| compound | space group | case | method | result | measured |
|---|---|---|---|---|---|
| HfTa2Nb2C5 | Cm | B substituting for C (next to 3 Nb and 3 Ta), 1 in 15 | revPBE | N(E) within ~0.4 eV of E_F 0.299 states/eV per atom | - |
| ordered Cd₀.₅Hg₀.₅Te | P3m1 | (112̄0)-oriented surface, thickness t = 9.2 Å | DFT (PBEsol) | surface energy γ 0.19 J/m2 | - |
| hcp Ni | P63/mmc | (0001) surface, 6.0 Å film | DFT (PBEsol) | surface energy γ 2.21 J/m2 | Ni (Fm-3m): mean surface energy 2.28 J/m² |
| SrSnS3 | Pnma | In substituting for Sn, 25% In | HSE06 hybrid DFT | theoretical highest occupied to lowest unoccupied eigenvalue gap 0.000 eV | - |
| PtPdZn₂ | Cmcm | (001)-oriented surface, thickness t = 6.1 Å | DFT (PBE) | theoretical band-gap energy 0.00 eV | - |
| LaYP₂O₈ | I4̄m2 | - | DFT (PBEsol) | enthalpy of formation -3.12 eV/atom | - |
| Ce₂ZrO₆ | P3̄m1 | - | DFT (PBEsol) | atomic volume 12.3 Å³ per atom | - |
| gamma-titanium aluminide | - | - | r2SCAN meta-GGA | N(E) within ~0.4 eV of E_F 0.791 states/eV per atom | - |